DFT results

1. amorphous In-Ga-Zn oxide (In:Ga:Zn = 2:1:2), O atom (bonded to 1 In, 2 Ga and 1 Zn; 3.33 Å from the defect) at an O vacancy (charge +2; the missing O was bonded to 2 In and 1 Ga; nearest metals Ga at 2.0 Å, In at 2.4 Å, In at 2.4 Å, Zn at 3.1 Å and Ga at 3.3 Å): LAK on r²SCAN geometries (remark: such values missed their lab check; a learned potential made the glass) ¹⁷O quadrupole coupling constant (C_Q) 1.18 MHz
2. amorphous multicomponent oxide with In, Ga and Zn cations in a mole ratio of 10:1:1, O atom (bonded to 2 In and 1 Zn; 2.65 Å from the defect) at interstitial H (charge -1; as H on metal; nearest metals In at 1.9 Å, In at 2.0 Å, Zn at 2.5 Å, In at 3.0 Å and In at 3.6 Å): LAK on r²SCAN geometries (remark: such values missed their lab check; a learned potential made the glass; usually not the lowest form at this charge) ¹⁷O quadrupole coupling constant (C_Q) -4.76 MHz
3. amorphous InZnO_x (In/Zn = 1/2), O atom (bonded to 2 In and 2 Zn; 3.45 Å from the defect) at interstitial H (charge +1; as a hydroxyl; nearest metals Zn at 2.2 Å, In at 2.5 Å, In at 2.7 Å, Zn at 2.8 Å and Zn at 2.9 Å): r2SCAN (remark: such values missed their lab check; a learned potential made the glass) ¹⁷O quadrupole coupling constant (C_Q) -2.49 MHz, quadrupole asymmetry parameter η 0.26
4. amorphous GaZnO_x (Ga/Zn = 5/1), O atom (bonded to 3 Ga and 1 Zn; to 2 Ga and 1 Zn without the defect; 2.54 Å from the defect) at an O vacancy with one H 2.0 Å away (charge -1; as H on metal; the missing O was bonded to 3 Ga; the metals nearest to the vacant site are Ga at 1.2 Å, Ga at 1.5 Å, Ga at 2.9 Å, Ga at 3.3 Å and Ga at 3.5 Å): r2SCAN (remark: such values missed their lab check; a learned potential made the glass; metals trap two of the electrons; includes a lasting rearrangement of the glass) ¹⁷O quadrupole coupling constant (C_Q) 2.54 MHz, quadrupole asymmetry parameter η 0.46
5. amorphous In-Ga oxide (In:Ga = 1:2), O atom (bonded to 2 In and 1 Ga; 3.27 Å from the defect) at an O vacancy (charge 0; the missing O was bonded to 1 In and 2 Ga; nearest metals Ga at 1.2 Å, In at 2.2 Å, Ga at 2.6 Å, Ga at 2.8 Å and Ga at 3.5 Å): HSE06 on r²SCAN geometries (remark: such values missed their lab check; a learned potential made the glass; the sign means little, as η is near 1) ¹⁷O quadrupole coupling constant (C_Q) 4.47 MHz
6. amorphous multicomponent oxide with In, Ga and Zn cations in a mole ratio of 1:2:1, O atom (bonded to 1 In, 1 Ga and 1 Zn; 3.05 Å from the defect) at an O vacancy holding one H (charge +1; as H on metal; the missing O was bonded to 2 In and 1 Ga; nearest metals Ga at 1.9 Å, In at 2.3 Å, In at 2.3 Å, Zn at 3.0 Å and In at 3.7 Å): r2SCAN (remark: such values missed their lab check; a learned potential made the glass) ¹⁷O quadrupole coupling constant (C_Q) 5.48 MHz, quadrupole asymmetry parameter η 0.17
7. amorphous Ga-Zn oxide (Ga:Zn = 1:2), O atom (bonded to 4 Zn at 1.91 to 2.05 Å), defect-free, quenched sample 3: LAK on r²SCAN geometries (remark: such values missed their lab check; a learned potential made the glass) ¹⁷O quadrupole coupling constant (C_Q) -1.63 MHz
8. amorphous In-Ga-Zn oxide (In:Ga:Zn = 1:3:2), O atom (bonded to 2 Ga and 2 Zn; to 1 Ga and 2 Zn without the defect; 3.21 Å from the defect) at an O vacancy (charge 0; the missing O was bonded to 2 Ga and 2 Zn; nearest metals Zn at 1.5 Å, Ga at 1.5 Å, Zn at 2.3 Å, Ga at 2.3 Å and Ga at 3.5 Å): HSE06 on r²SCAN geometries (remark: such values missed their lab check; a learned potential made the glass) ¹⁷O quadrupole coupling constant (C_Q) -3.28 MHz
9. amorphous GaZnO_x (Ga/Zn = 1/5), O atom (bonded to 3 Zn at 1.90 to 1.93 Å), defect-free, quenched sample 3: r²SCAN with semicore states (remark: such values missed their lab check; a learned potential made the glass) ¹⁷O quadrupole coupling constant (C_Q) 4.30 MHz
10. amorphous In-Ga-Zn oxide (In:Ga:Zn = 2:3:1), O atom (bonded to 3 In and 1 Ga; 2.41 Å from the defect) at an O vacancy (charge +2; the missing O was bonded to 2 In, 1 Ga and 1 Zn; nearest metals In at 2.1 Å, Ga at 2.2 Å, In at 2.3 Å, Zn at 2.6 Å and In at 3.2 Å): HSE06 on r²SCAN geometries (remark: such values missed their lab check; a learned potential made the glass) ¹⁷O quadrupole coupling constant (C_Q) -2.76 MHz
11. amorphous In-Ga oxide (In:Ga = 1:5), O atom (bonded to 3 Ga; 1.68 Å from the defect) at interstitial H (charge +1; as a hydroxyl; nearest metals Ga at 2.5 Å, Ga at 2.6 Å, In at 2.8 Å, Ga at 2.8 Å and Ga at 2.8 Å): HSE06 on r²SCAN geometries (remark: such values missed their lab check; a learned potential made the glass; includes a lasting rearrangement of the glass) ¹⁷O quadrupole coupling constant (C_Q) 3.38 MHz
12. amorphous multicomponent oxide with In, Ga and Zn cations in a mole ratio of 1:3:6, O atom (bonded to 2 Ga and 1 Zn; 3.52 Å from the defect) at an O vacancy (charge 0; the missing O was bonded to 4 Zn; nearest metals Zn at 1.6 Å, Zn at 1.8 Å, Zn at 1.8 Å, Zn at 2.9 Å and Zn at 3.1 Å): HSE06 on r²SCAN geometries (remark: such values missed their lab check; a learned potential made the glass) ¹⁷O quadrupole coupling constant (C_Q) 5.46 MHz
13. amorphous In-Zn oxide (In:Zn = 2:1), O atom (bonded to 2 In and 1 Zn at 1.86 to 2.09 Å), defect-free, quenched sample 6: LAK on r²SCAN geometries (remark: such values missed their lab check; a learned potential made the glass) ¹⁷O quadrupole coupling constant (C_Q) 3.63 MHz
14. amorphous In-Ga-Zn oxide (In:Ga:Zn = 3:2:1), O atom (neighbours In at 2.06 Å (which has 6 O), In at 2.13 Å (5 O), Zn at 2.14 Å (5 O), In at 2.37 Å (4 O); 3.51 Å from the defect) at an O vacancy holding one H (charge -1; as H on metal; the missing O was bonded to 2 In, 1 Ga and 1 Zn; nearest metals Ga at 1.6 Å, In at 2.1 Å, In at 2.2 Å, Zn at 2.9 Å and Zn at 3.0 Å): r2SCAN (remark: such values missed their lab check; a learned potential made the glass; it may ionize in a larger cell; metals trap two of the electrons, and in HSE06 such forms are almost never as stable as charge +1) ¹⁷O quadrupole coupling constant (C_Q) -2.89 MHz, quadrupole asymmetry parameter η 0.34
15. amorphous multicomponent oxide with In, Ga and Zn cations in a mole ratio of 2:1:3, O atom (bonded to 1 In, 1 Ga and 1 Zn; 3.04 Å from the defect) at an O vacancy holding two H (charge +2; as one H on metal and a hydroxyl; the missing O was bonded to 1 Ga and 3 Zn; nearest metals Zn at 1.9 Å, Zn at 2.0 Å, Zn at 2.3 Å, Ga at 3.1 Å and Zn at 3.4 Å): HSE06 on r²SCAN geometries (remark: such values missed their lab check; a learned potential made the glass) ¹⁷O quadrupole coupling constant (C_Q) 5.83 MHz
16. amorphous multicomponent oxide with In, Ga and Zn cations in a mole ratio of 1:4:1, O atom (bonded to 1 In and 2 Ga at 1.82 to 2.03 Å), defect-free, quenched sample 3: r²SCAN with semicore states (remark: such values missed their lab check; a learned potential made the glass) ¹⁷O quadrupole coupling constant (C_Q) 5.29 MHz